formula & method & remark & E$_{hcp}$ − E$_{fcc}$ [eV] \\
\hline
Cu/Ni(2 ML)/Ru(0001) (single adatom, pseudomorphic film) & DFT-PBEsol & the added element's arrangement is assumed & -0.317 \\